DFT results

Calculations on an O atom (neighbours Ga at 1.87 Å (which has 4 O), Ga at 1.93 Å (5 O), In at 2.09 Å (5 O); 2.91 Å from the defect) at an O vacancy holding one H (charge +1; as H on metal; the missing O was bonded to 2 In and 1 Ga; nearest metals Ga at 1.8 Å, In at 2.2 Å, In at 3.0 Å, Ga at 3.7 Å and Ga at 3.7 Å) in InGaZnO4 in the amorphous state with DFT-r2SCAN (remark: not checked against measurements; a learned potential made the glass; without the cell's charged background, about 0.2 eV higher per unit of positive charge; with the core hole its sign may differ) yield an O 1s BE shift (initial state only) vs. mean O BE of the defect-free film of 0.15 eV and an O 1s binding energy shift without final-state effects, relative to the same atom in the absence of the defect of 0.41 eV.